Computed values

At the transition-state theory on r2SCAN+rVV10 level, the reaction [CH2O]* + HfI4 → I* + [CH2O]HfI3* at a full inhibitor layer of trimethoxy(propyl)silane (bound by Si(nPr)(OMe)3 → SiC5H13O2* + CH2O* + ½ H2; 2.0 per nm²) on clean W(110) (at a gas pressure of 10 Pa, in a 1.48 nm² simulation cell) (remark: not checked against measurements; from a constrained structure, not a true saddle; the true top may be higher; with estimated vibrations) shows a log10 A (s⁻¹), reaction from the adsorbed state, 250 °C of 12.1 and a log k (base 10, k in s⁻¹) for the surface reaction from the adsorbed state at 250 °C of 3.6.
According to transition-state theory on r2SCAN+rVV10, the reaction N-H* + WOCl4 → N-WCl4(OH)* on amorphous Si3N4 with 4.3 NH2 and 4.3 NH per nm² (1.16 nm² cell, gas at 10 Pa) (remark: this method missed its lab check on sticking probabilities; includes a surface proton's move; its edge-sharing tetrahedra may be unusually reactive; one patch of a glass that a learned potential made; other bonds change too; the slab has a lower form) has a log10 A (s⁻¹), reaction from the adsorbed state, 250 °C of 12.5 and a log k (base 10, k in s⁻¹) for the surface reaction from the adsorbed state at 250 °C of 0.5.
At the transition-state theory on r2SCAN+rVV10 level, the reaction [C2H3O2]* + Hf(NMe2)4 → NMe2* + [C2H3O2]Hf(NMe2)3* (Hf(NMe2)4 = tetrakis(dimethylamido)hafnium) at a full inhibitor layer of acetic acid (bound by AcOH → C2H3O2* + ½ H2; 7.6 per nm²), less one molecule per cell, on clean Ru(0001) (at a gas pressure of 10 Pa, in a 1.57 nm² simulation cell) (remark: not checked against measurements; with estimated vibrations) shows a log10 A (s⁻¹), reaction from the adsorbed state, 250 °C of 8.6 and a log k (base 10, k in s⁻¹) for the surface reaction from the adsorbed state at 250 °C of -8.3.
At the transition-state theory on r2SCAN+rVV10 level, the reaction [C2H3O2]* + HfCp(OMe)3 → OMe* + [C2H3O2]Hf(C5H5)(OMe)2 (HfCp(OMe)3 = (cyclopentadienyl)trimethoxohafnium) at a full inhibitor layer of acetic acid (bound by AcOH + OH* → C2H3O2* + H2O; 3.4 per nm²) on amorphous SiO<sub>2</sub> with 4.1×10¹⁴ OH/cm² (at a gas pressure of 10 Pa, in a 1.45 nm² simulation cell) (remark: not checked against measurements; one patch of a glass that a learned potential made; the slab has a lower form; with estimated vibrations) shows a log10 A (s⁻¹), reaction from the adsorbed state, 250 °C of 14.1 and a log k (base 10, k in s⁻¹) for the surface reaction from the adsorbed state at 250 °C of 6.1.